{"formula": "orthorhombic La3Si2N3O4", "sg": "Immm", "xc": "DFT (PBE)", "lattice constant a [Å]": 3.642, "lattice constant b [Å]": 3.727, "lattice constant c [Å]": 21.38, "density [g/cm³]": 6.627, "mean distance to the nearest neighbour [Å]": 2.105, "shortest distance from Si to its first shell of neighbours [Å]": 1.774}
{"formula": "orthorhombic WCrO6", "sg": "Cmm2", "xc": "DFT (PBE)", "lattice constant a [Å]": 10.65, "lattice constant b [Å]": 10.75, "lattice constant c [Å]": 3.806, "density [g/cm³]": 5.055, "mean distance to the nearest neighbour [Å]": 1.718, "shortest distance from W to its first shell of neighbours [Å]": 1.774}
{"formula": "rhombohedral Pb6SnS7", "sg": "R-3m", "xc": "DFT (PBE)", "lattice constant a [Å]": 4.232, "lattice constant c [Å]": 72.57, "density [g/cm³]": 7.021, "mean distance to the nearest neighbour [Å]": 2.987, "shortest distance from Pb to its first shell of neighbours [Å]": 2.999, "longest distance from Pb to its first shell of neighbours [Å]": 3.007}
{"formula": "β-Zn2V2O7", "sg": "C2/m", "case": "at 3 GPa", "xc": "DFT (PBE)", "lattice constant a [Å]": 6.561, "lattice constant b [Å]": 8.510, "lattice constant c [Å]": 5.007, "density [g/cm³]": 4.235, "mean distance to the nearest neighbour [Å]": 1.774, "shortest distance from V to its first shell of neighbours [Å]": 1.706}
{"formula": "trigonal Ge3C2S2", "sg": "P3", "case": "+3% isotropic strain within the (0001) plane", "xc": "r2SCAN meta-GGA", "lattice constant a [Å]": 10.05, "lattice constant c [Å]": 3.306, "density [g/cm³]": 3.517, "mean distance to the nearest neighbour [Å]": 1.978, "shortest distance from S to its first shell of neighbours [Å]": 2.209, "longest distance from S to its first shell of neighbours [Å]": 2.355}
{"formula": "rutile germanium oxide", "case": "+2.25% isotropic strain within the (110) plane", "xc": "DFT (PBE)", "lattice constant a [Å]": 4.526, "lattice constant c [Å]": 2.971, "density [g/cm³]": 5.712, "mean distance to the nearest neighbour [Å]": 1.927, "shortest distance from O to its first shell of neighbours [Å]": 1.917, "longest distance from O to its first shell of neighbours [Å]": 2.002, "expt.": "unstrained GeO2 (rutile, P42/mnm): a = 4.39, c = 2.86 Å; unstrained GeO2 (α, tetragonal, P42/mnm): density 6.239 g/cm³ (293 K)"}
{"formula": "beta-trisilicon tetranitride", "sg": "P63/m", "case": "+1.6% isotropic strain within the (0001) plane", "xc": "DFT (PBEsol)", "lattice constant a [Å]": 7.749, "lattice constant c [Å]": 2.893, "density [g/cm³]": 3.097, "mean distance to the nearest neighbour [Å]": 1.749, "shortest distance from N to its first shell of neighbours [Å]": 1.748, "longest distance from N to its first shell of neighbours [Å]": 1.761, "expt.": "unstrained Si3N4 (β, P63/m): a = 7.608, c = 2.91 Å, density 3170 kg/m³"}
{"formula": "monoclinic Co3InGaO6", "sg": "Cm", "xc": "PBE+U", "lattice constant a [Å]": 5.803, "lattice constant b [Å]": 3.351, "lattice constant c [Å]": 13.93, "β of the conventional cell [°]": 98.00}